{"formula": "anatase TiO2", "sg": "I41/amd", "case": "Cr on Ti's site, charge +2, spin 1, about Cs symmetry, nucleus: Ti with 6 O at 1.86 to 2.02 Å, 3.0 Å from the atom with the most spin, mean of 2 alike", "xc": "PBEsol on HSE06 geometries", "remark": "not checked against measurements; a lower, rearranged state exists; the ground state is unsure; not a gapped ground state in this method", "⁴⁷Ti quadrupolar coupling constant [MHz]": 12.3}